Calculated properties

LiYTe2 (space group R-3m), at the lattice parameters of LiSbTe2 / DFT (PBEsol) / mean distance to the closest neighbouring atom: 2.997 Å / average distance from the Y site to its 6 nearest neighbors: 3.047 Å
InBAlN3 (space group P21), -3.6% uniaxial strain along [010], other dimensions held / DFT (PBEsol) / mean distance to the closest neighbouring atom: 1.717 Å / shortest B nearest-neighbour distance: 1.568 Å / d_max from B to its first coordination shell: 1.612 Å
RuNi (space group P4/mmm), on the lattice of RuIr / DFT (PBEsol) / mean distance to the closest neighbouring atom: 2.683 Å / average distance from the Ni site to its 12 nearest neighbors: 2.685 Å
AgAuPdSn (space group Pm), at the lattice parameters of AgCuPdSn / DFT (PBEsol) / mean distance to the closest neighbouring atom: 2.754 Å / average distance from the Au site to its 12 nearest neighbors: 2.830 Å
PtNi3Al4 (space group P4/mmm), +5.4% shear strain between [001] and [110] / r2SCAN meta-GGA / mean distance to the closest neighbouring atom: 2.443 Å / shortest Pt nearest-neighbour distance: 2.575 Å / d_max from Pt to its first coordination shell: 3.126 Å
CuGa2O4 (space group Fd-3m), on the lattice of MnGa2O4 / DFT (PBE) / mean distance to the closest neighbouring atom: 2.029 Å / average distance from the Cu site to its 4 nearest neighbors: 2.026 Å
CrBi2S2Te2, ultrathin sheet, isotropic in-plane strain of +3% / DFT (PBE) / mean distance to the closest neighbouring atom: 2.835 Å / thickness d from the bottommost to the topmost atom: 9.798 Å / shortest Bi nearest-neighbour distance: 2.757 Å / d_max from Bi to its first coordination shell: 3.089 Å
MgCd3Zn2S6 (space group P3m1), +2% biaxial strain in the (0001) plane, other dimensions held / DFT (PBE) / mean distance to the closest neighbouring atom: 2.465 Å / shortest Zn nearest-neighbour distance: 2.368 Å / d_max from Zn to its first coordination shell: 2.482 Å
RbAu2Br3 (space group Cmcm), at the lattice parameters of CsAu2Br3 / DFT (PBE) / mean distance to the closest neighbouring atom: 2.827 Å / average distance from the Rb site to its 8 nearest neighbors: 3.719 Å
lonsdaleite-type Sn / DFT (PBEsol) / mean distance to the closest neighbouring atom: 2.825 Å / a: 4.610 Å / unit-cell edge length c: 7.570 Å / average distance from the Sn site to its 4 nearest neighbors: 2.828 Å
SrPbSn2O6 (space group P4/mmm), at the lattice parameters of SrCaSn2O6 / DFT (PBE) / mean distance to the closest neighbouring atom: 2.208 Å / average distance from the Pb site to its 12 nearest neighbors: 2.908 Å
Ga3Al3N5P (space group Cm), +3% biaxial strain parallel to (001), zero out-of-plane strain / DFT (PBEsol) / mean distance to the closest neighbouring atom: 1.975 Å / shortest Al nearest-neighbour distance: 1.872 Å / d_max from Al to its first coordination shell: 1.963 Å
ε-TaN (space group P-62m), +3% biaxial strain parallel to (0001), zero out-of-plane strain / DFT (PBEsol) / mean distance to the closest neighbouring atom: 2.116 Å / shortest N nearest-neighbour distance: 2.078 Å / d_max from N to its first coordination shell: 2.193 Å
In2PSb (space group R3m), +1.5% shear strain between [1-100] and [11-20] / DFT (PBEsol) / mean distance to the closest neighbouring atom: 2.636 Å / shortest P nearest-neighbour distance: 2.537 Å / d_max from P to its first coordination shell: 2.641 Å
HgZn3Te4 (space group P3m1), +3% biaxial strain parallel to (11-20), zero out-of-plane strain / r2SCAN meta-GGA / mean distance to the closest neighbouring atom: 2.730 Å / shortest Zn nearest-neighbour distance: 2.711 Å / d_max from Zn to its first coordination shell: 2.745 Å
Ni5CuAl6 (space group Cmmm), shear strain of +2.4% between the [001] and [100] directions / DFT (PBEsol) / mean distance to the closest neighbouring atom: 2.458 Å / shortest Cu nearest-neighbour distance: 2.478 Å / d_max from Cu to its first coordination shell: 2.533 Å
BaSrPb2O6 (space group Imm2), shear strain of +4.5% between the [100] and [010] directions / DFT (PBEsol) / mean distance to the closest neighbouring atom: 2.250 Å / shortest O nearest-neighbour distance: 2.163 Å / d_max from O to its first coordination shell: 2.194 Å
CoCd2TeO6 (space group Fm-3m) / DFT (PBE) (remark: doubtful) / mean distance to the closest neighbouring atom: 2.125 Å
pentlandite Co9S8, +1.5% biaxial strain parallel to (110), zero out-of-plane strain / r2SCAN meta-GGA / mean distance to the closest neighbouring atom: 2.145 Å / shortest S nearest-neighbour distance: 2.102 Å / d_max from S to its first coordination shell: 2.377 Å
Ni2AuSn (space group Cmcm), +2.4% biaxial strain in the (001) plane, other dimensions held / DFT (PBEsol) / mean distance to the closest neighbouring atom: 2.614 Å / shortest Ni nearest-neighbour distance: 2.601 Å / d_max from Ni to its first coordination shell: 2.836 Å
Zr3Ta3Mo2Si4 (space group Amm2), +1.2% shear strain between [100] and [001] / r2SCAN meta-GGA / mean distance to the closest neighbouring atom: 2.622 Å / shortest Ta nearest-neighbour distance: 2.613 Å / d_max from Ta to its first coordination shell: 3.358 Å
MgZnNF (space group P-6m2), -3% biaxial strain in the (0001) plane, other dimensions held / DFT (PBEsol) / mean distance to the closest neighbouring atom: 1.966 Å / shortest Zn nearest-neighbour distance: 1.966 Å / d_max from Zn to its first coordination shell: 2.230 Å
Ta3Se4S2, ultrathin sheet / DFT (PBE) / mean distance to the closest neighbouring atom: 2.533 Å / thickness d from the bottommost to the topmost atom: 3.351 Å / a: 5.992 Å / unit-cell parameter b: 10.38 Å / average distance from the Ta site to its 6 nearest neighbors: 2.568 Å
Ge2P2Te, ultrathin sheet, isotropic in-plane strain of +2.4% / DFT (PBEsol) / mean distance to the closest neighbouring atom: 2.445 Å / thickness d from the bottommost to the topmost atom: 7.593 Å / shortest Te nearest-neighbour distance: 2.765 Å / d_max from Te to its first coordination shell: 2.765 Å
rock-salt LiCl, +2% strain along [111], no Poisson relaxation / r2SCAN meta-GGA / mean distance to the closest neighbouring atom: 2.576 Å / shortest Cl nearest-neighbour distance: 2.576 Å / d_max from Cl to its first coordination shell: 2.576 Å
Ga3PSb2 (space group P3m1), on the lattice of Ga3AsSb2 / DFT (PBE) / mean distance to the closest neighbouring atom: 2.565 Å / average distance from the P site to its 4 nearest neighbors: 2.535 Å
MnNi3F8 (space group P2/m), -2.4% biaxial strain parallel to (001), zero out-of-plane strain / DFT (PBEsol) / mean distance to the closest neighbouring atom: 1.969 Å / shortest F nearest-neighbour distance: 1.954 Å / d_max from F to its first coordination shell: 2.046 Å
CrNbSe2O10 (space group P4), at the lattice parameters of CrNbS2O10 / DFT (PBEsol) / mean distance to the closest neighbouring atom: 1.708 Å / average distance from the Se site to its 4 nearest neighbors: 1.700 Å
1T-VS2 (space group P-3m1), on the lattice of TaS2 / PBE+D3(BJ) / mean distance to the closest neighbouring atom: 2.380 Å / average distance from the V site to its 6 nearest neighbors: 2.380 Å
Al8P3As5 (space group Amm2), at the lattice parameters of Ga8P3As5 / r2SCAN meta-GGA / mean distance to the closest neighbouring atom: 2.399 Å / average distance from the Al site to its 4 nearest neighbors: 2.419 Å
CaTl2Si2 (space group P4mm), +1% biaxial strain parallel to (110), zero out-of-plane strain / DFT (PBEsol) / mean distance to the closest neighbouring atom: 2.846 Å / shortest Si nearest-neighbour distance: 2.754 Å / d_max from Si to its first coordination shell: 3.268 Å
Zr2HfSiO8 (space group I-4m2), at the lattice parameters of Zr2TiSiO8 / DFT (PBE) / mean distance to the closest neighbouring atom: 1.827 Å / average distance from the Hf site to its 4 nearest neighbors: 1.897 Å